formula, case, method, remark, smallest Rh-Rh separation within the cluster [angstrom], minimum distance to surface F atoms [angstrom], q_B(cluster) [e], Hirshfeld net spin population N↑ − N↓ of the cluster [μB], cluster adhesion energy referenced to the unrelaxed gas-phase cluster in its supported shape (positive means bound) [eV]
a 3-atom Rh cluster on α-cristobalite SiO2(101) with 4.9 F per nm², lowest flat-lying form, r²SCAN+rVV10, the flat form isn't level, 2.37, 2.00, 0.41, 1.0, 0.93